Computed values

* BiPaTe4 (P2/m): r2SCAN+rVV10 effective hole mass parallel to b 0.52 m₀, hole mass along an axis tilted 5° from [101] 0.59 m₀, hole mass along an axis tilted 7° from [10−1] 3.5 m₀
* RbCu2ThCl8 (P-1): r2SCAN+rVV10 hole mass along an axis tilted 5° from [101] 5.0 m₀, hole mass along an axis tilted 20° from [10−1] 34 m₀
* TiMgLa2O6 (C2/m, No. 12): r²SCAN effective hole mass parallel to b 1.0 m₀, m_h at 16° to the (100) plane normal 3.0 m₀, hole effective mass at 16 degrees from the crystallographic c direction 5.8 m₀
* Ta2MnZn2O8 (C2/c, No. 15): r2SCAN+U m_h* along c 6.7 m₀, effective hole mass parallel to b 26 m₀
* C4H9B5La2O15 (Cc, No. 9): r2SCAN+rVV10 hole effective mass m_h* at 19° from the (001) normal 9.9 m₀, effective hole mass along a direction 19° from the a axis 17 m₀, effective hole mass parallel to b 26 m₀
* C6H8CdN10O4 (C2/c, No. 15): r2SCAN+rVV10 effective hole mass along a direction 4° from the a axis 6.6 m₀, effective hole mass parallel to b 12 m₀, hole effective mass m_h* at 4° from the (001) normal 47 m₀
* Mg2VF6 (P42/mnm): r2SCAN+U basal-plane hole effective mass 31 m₀
* URb3Cs2O6 (C2/m, No. 12): r²SCAN hole effective mass m_h* at 12° from the (001) normal 3.2 m₀, effective hole mass along a direction 12° from the a axis 4.5 m₀, effective hole mass parallel to b 5.1 m₀
* Li2CuScO4 (I-4m2): r²SCAN basal-plane hole effective mass 0.54 m₀, m_h* along c 6.8 m₀
* BiSr4PO (I4mm, No. 107): r2SCAN+rVV10 basal-plane hole effective mass 0.32 m₀, m_h* along c 28 m₀
* ZnAg2F8 (P21/c, No. 14): r²SCAN effective hole mass parallel to b 1.9 m₀, effective hole mass along a direction 12° from the a axis 10 m₀, hole effective mass m_h* at 12° from the (001) normal 40 m₀
* MnP2O8 (C2/c, No. 15): r2SCAN+U hole effective mass at 12 degrees from the crystallographic c direction 8.8 m₀, effective hole mass parallel to b 18 m₀, m_h at 12° to the (100) plane normal 20 m₀
* Fe4Be3Si3O12Se (P2, No. 3): r2SCAN+U hole mass along an axis tilted 2° from [101] 24 m₀, effective hole mass parallel to b 29 m₀, hole mass along an axis tilted 2° from [10−1] 43 m₀
* C10H19N2O4P (P21, No. 4): r2SCAN+rVV10 effective hole mass parallel to b 9.8 m₀, hole effective mass along the a axis 20 m₀
* Os2Rb3Br9 (P63/mmc, No. 194): r2SCAN+rVV10 basal-plane hole effective mass 4.7 m₀, m_h* along c 2.8 m₀
* Mo3ThK2O12 (C2/c, No. 15): r²SCAN m_h* along c 5.1 m₀, effective hole mass parallel to b 11 m₀